rock salt lanthanum monoselenide (Fm-3m, cubic), r2SCAN-optimized geometry by r²SCAN+SOC + Boltzmann transport with a constant mean free path (remark: the same calculation in r2SCAN missed its lab check; without dispersion, so weakly bound layers or chains may lie too far apart) => ordinary Hall coefficient for ωcτ ≪ 1 at 295 K (RH < 0 for electrons) -2.85 ×10⁻¹⁰ m³/C
LiPd2Sn (Fm-3m), r2SCAN structure by LAK + Boltzmann transport with a constant mean free path (remark: the same calculation in r2SCAN missed its lab check; the lattice has imaginary phonons at 295 K in one or more functionals) => ordinary Hall coefficient for ωcτ ≪ 1 at 295 K (RH < 0 for electrons) 0.075 ×10⁻¹⁰ m³/C
BaAl2Si2 (Pnma), r2SCAN structure, axes b < a < c by LAK + Boltzmann transport with a constant mean free path (remark: the same calculation in r2SCAN missed its lab check; its Fermi surface is small, so slight doping could change this greatly; the mean Hall coefficient's sign depends on the scattering that is assumed; so anisotropic that a polycrystal's value can lie far from the mean) => initial slope dρ_H/dB of the ordinary Hall resistivity for B ∥ a at 295 K (negative if electron-like) 303 ×10⁻¹⁰ m³/C, weak-field ordinary Hall coefficient at 295 K with the magnetic field along the b axis 23.5 ×10⁻¹⁰ m³/C, normal Hall coefficient at 295 K in a weak magnetic field parallel to c (negative for n-type conduction) -198 ×10⁻¹⁰ m³/C, orientationally averaged weak-field ordinary Hall coefficient at 295 K 42.8 ×10⁻¹⁰ m³/C
CsCl-type MgPd, r2SCAN-optimized geometry by PBEsol + Boltzmann transport with a constant relaxation time (remark: the same calculation in r2SCAN missed its lab check on Hall coefficients for a constant mean free path; the lattice has imaginary phonons at 295 K in one or more functionals) => ordinary Hall coefficient for ωcτ ≪ 1 at 295 K (RH < 0 for electrons) -0.157 ×10⁻¹⁰ m³/C
orthorhombic niobium nickel arsenide NbNiAs2 (Pnma, orthorhombic), relaxed using the r2SCAN functional, b the shortest axis and c the longest by r²SCAN + Boltzmann transport with a constant mean free path (remark: this method missed its lab check; the bands' parts of the mean Hall coefficient nearly cancel, so unequal scattering could change even its sign) => initial slope dρ_H/dB of the ordinary Hall resistivity for B ∥ a at 295 K (negative if electron-like) 6.85 ×10⁻¹⁰ m³/C, weak-field ordinary Hall coefficient at 295 K with the magnetic field along the b axis 2.49 ×10⁻¹⁰ m³/C, normal Hall coefficient at 295 K in a weak magnetic field parallel to c (negative for n-type conduction) -1.51 ×10⁻¹⁰ m³/C, orientationally averaged weak-field ordinary Hall coefficient at 295 K 2.61 ×10⁻¹⁰ m³/C
cubic Li-Ag-Al compound LiAg2Al (Fm-3m, cubic), r2SCAN-optimized geometry by HSE06 + Boltzmann transport with a constant mean free path (remark: the same calculation in r2SCAN missed its lab check) => ordinary Hall coefficient for ωcτ ≪ 1 at 295 K (RH < 0 for electrons) 0.606 ×10⁻¹⁰ m³/C
hexagonal barium zinc silicide BaZnSi (P63/mmc, hexagonal), r2SCAN-optimized geometry by PBEsol + Boltzmann transport with a constant relaxation time (remark: the same calculation in r2SCAN missed its lab check on Hall coefficients for a constant mean free path; the mean Hall coefficient's sign depends on the scattering that is assumed; so anisotropic that a polycrystal's value can lie far from the mean) => initial slope dρ_H/dB of the ordinary Hall resistivity for B ∥ a at 295 K (negative if electron-like) -10.8 ×10⁻¹⁰ m³/C, normal Hall coefficient at 295 K in a weak magnetic field parallel to c (negative for n-type conduction) 33.8 ×10⁻¹⁰ m³/C, orientationally averaged weak-field ordinary Hall coefficient at 295 K 4.09 ×10⁻¹⁰ m³/C
hexagonal Ni6Si2B (P-62m, hexagonal), r2SCAN-optimized geometry by r²SCAN + Boltzmann transport with a constant relaxation time (remark: this method missed its lab check on Hall coefficients for a constant mean free path; so anisotropic that a polycrystal's value can lie far from the mean) => initial slope dρ_H/dB of the ordinary Hall resistivity for B ∥ a at 295 K (negative if electron-like) 1.55 ×10⁻¹⁰ m³/C, normal Hall coefficient at 295 K in a weak magnetic field parallel to c (negative for n-type conduction) -1.79 ×10⁻¹⁰ m³/C, orientationally averaged weak-field ordinary Hall coefficient at 295 K 0.441 ×10⁻¹⁰ m³/C
orthorhombic molybdenum nickel boride, r²SCAN geometry, a < b < c setting by r²SCAN+SOC + Boltzmann transport with a constant relaxation time (remark: the same calculation in r2SCAN missed its lab check on Hall coefficients for a constant mean free path) => initial slope dρ_H/dB of the ordinary Hall resistivity for B ∥ a at 295 K (negative if electron-like) 3.61 ×10⁻¹⁰ m³/C, weak-field ordinary Hall coefficient at 295 K with the magnetic field along the b axis -6.08 ×10⁻¹⁰ m³/C, normal Hall coefficient at 295 K in a weak magnetic field parallel to c (negative for n-type conduction) 2.71 ×10⁻¹⁰ m³/C, orientationally averaged weak-field ordinary Hall coefficient at 295 K 0.082 ×10⁻¹⁰ m³/C
rock salt scandium bismuthide (Fm-3m, cubic), r2SCAN-optimized geometry by PBEsol + Boltzmann transport with a constant relaxation time (remark: the same calculation in r2SCAN missed its lab check on Hall coefficients for a constant mean free path; without dispersion, so weakly bound layers or chains may lie too far apart; the mean Hall coefficient's sign depends on the scattering that is assumed) => ordinary Hall coefficient for ωcτ ≪ 1 at 295 K (RH < 0 for electrons) 6.99 ×10⁻¹⁰ m³/C
orthorhombic scandium osmium boride ScOs3B4 (Cmcm, orthorhombic), r²SCAN meta-GGA geometry, axes labelled b, c, a from longest to shortest by r²SCAN + Boltzmann transport with a constant relaxation time (remark: this method missed its lab check on Hall coefficients for a constant mean free path; the mean Hall coefficient's sign depends on the scattering that is assumed; so anisotropic that a polycrystal's value can lie far from the mean) => initial slope dρ_H/dB of the ordinary Hall resistivity for B ∥ a at 295 K (negative if electron-like) 5.13 ×10⁻¹⁰ m³/C, weak-field ordinary Hall coefficient at 295 K with the magnetic field along the b axis -0.618 ×10⁻¹⁰ m³/C, normal Hall coefficient at 295 K in a weak magnetic field parallel to c (negative for n-type conduction) -9.66 ×10⁻¹⁰ m³/C, orientationally averaged weak-field ordinary Hall coefficient at 295 K -1.72 ×10⁻¹⁰ m³/C
orthorhombic Ti-Pd compound Ti2Pd3 (Cmcm, orthorhombic), r2SCAN-optimized geometry, lattice parameters a > b > c by HSE06 + Boltzmann transport with a constant mean free path (remark: the same calculation in r2SCAN missed its lab check; the mean Hall coefficient's sign depends on the scattering that is assumed) => initial slope dρ_H/dB of the ordinary Hall resistivity for B ∥ a at 295 K (negative if electron-like) 0.531 ×10⁻¹⁰ m³/C, weak-field ordinary Hall coefficient at 295 K with the magnetic field along the b axis 5.53 ×10⁻¹⁰ m³/C, normal Hall coefficient at 295 K in a weak magnetic field parallel to c (negative for n-type conduction) 1.88 ×10⁻¹⁰ m³/C, orientationally averaged weak-field ordinary Hall coefficient at 295 K 2.65 ×10⁻¹⁰ m³/C
orthorhombic Ca-Mg-Pt compound Ca2MgPt2 (Immm, orthorhombic), r²SCAN geometry, a < b < c setting by LAK + Boltzmann transport with a constant relaxation time (remark: the same calculation in r2SCAN missed its lab check on Hall coefficients for a constant mean free path; a component's sign depends on the scattering that is assumed) => initial slope dρ_H/dB of the ordinary Hall resistivity for B ∥ a at 295 K (negative if electron-like) -0.497 ×10⁻¹⁰ m³/C, weak-field ordinary Hall coefficient at 295 K with the magnetic field along the b axis -1.36 ×10⁻¹⁰ m³/C, normal Hall coefficient at 295 K in a weak magnetic field parallel to c (negative for n-type conduction) -0.145 ×10⁻¹⁰ m³/C, orientationally averaged weak-field ordinary Hall coefficient at 295 K -0.669 ×10⁻¹⁰ m³/C
A15 Mo3Ge, r2SCAN-optimized geometry by r²SCAN+SOC + Boltzmann transport with a constant mean free path (remark: the same calculation in r2SCAN missed its lab check; the mean Hall coefficient's sign depends on the scattering that is assumed) => ordinary Hall coefficient for ωcτ ≪ 1 at 295 K (RH < 0 for electrons) -0.398 ×10⁻¹⁰ m³/C
B2 PdCu (Pm-3m), r2SCAN structure by r²SCAN + Boltzmann transport with a constant relaxation time (remark: this method missed its lab check on Hall coefficients for a constant mean free path; the mean Hall coefficient's sign depends on the scattering that is assumed) => ordinary Hall coefficient for ωcτ ≪ 1 at 295 K (RH < 0 for electrons) -0.964 ×10⁻¹⁰ m³/C
rock-salt ScP (Fm-3m), r2SCAN structure by HSE06 + Boltzmann transport with a constant relaxation time (remark: the same calculation in r2SCAN missed its lab check on Hall coefficients for a constant mean free path; the mean Hall coefficient's sign depends on the scattering that is assumed) => ordinary Hall coefficient for ωcτ ≪ 1 at 295 K (RH < 0 for electrons) 0.375 ×10⁻¹⁰ m³/C